Q: What does r2SCAN+U give for Ca4MnFe3O10 (space group P21/c)?
A: The distance to the next valence band of its spin is 0.11 eV.